Computed values

amorphous phase of In-Ga-Zn-O with 1:1:4 cation stoichiometry, nearest metal to an H on metal at an O vacancy holding two H (charge 0) by HSE06 on r2SCAN geometries (remark: such values missed their lab check; a learned potential made the glass; some sites include a lasting rearrangement of the glass) -> mean absolute ⁶⁷Zn quadrupolar coupling constant C_Q over 7 sites where that atom is Zn 14.9 MHz, 7-site minimum of the magnitude of C_Q = eQV_zz/h for Zn-67 where the atom in question is Zn 9.9 MHz, maximum absolute nuclear quadrupole coupling constant C_Q of zinc-67 among 7 sites where that atom is zinc 20.4 MHz, 1σ dispersion in the magnitude of C_Q (e²qQ/h) for ⁶⁷Zn over 7 zinc sites 3.7 MHz, mean abs(C_Q) of ⁷¹Ga for 4 sites with Ga as that atom 12.1 MHz, minimum absolute ⁷¹Ga quadrupolar coupling constant C_Q among 4 sites where that atom is Ga 6.6 MHz
amorphous In-Ga-Zn oxide (In:Ga:Zn = 3:1:1), nearest metal to an H on metal at an O vacancy holding one H (charge -1; with two electrons trapped on metals) by DFT-r2SCAN (remark: such values missed their lab check; a learned potential made the glass; most sites may ionize in a larger cell; some sites aren't minima in HSE06; some sites include a lasting rearrangement of the glass; most sites are probably less stable than at charge +1) -> mean absolute ⁶⁷Zn quadrupolar coupling constant C_Q over 14 sites where that atom is Zn 18.3 MHz, 14-site minimum of the magnitude of C_Q = eQV_zz/h for Zn-67 where the atom in question is Zn 5.9 MHz, maximum absolute nuclear quadrupole coupling constant C_Q of zinc-67 among 14 sites where that atom is zinc 27.4 MHz, 1σ dispersion in the magnitude of C_Q (e²qQ/h) for ⁶⁷Zn over 14 zinc sites 6.0 MHz, mean ⁶⁷Zn abs(C_Q), 9 sites bonded to 3 O and 1 H 17.2 MHz, mean ⁶⁷Zn abs(C_Q), 4 sites bonded to 4 O and 1 H 23.2 MHz